Formula; Symmetry; Functional; Formation energy per atom [eV atom⁻¹]
ZnSnO2; P4/nmm; vdW-DF-cx; -1.3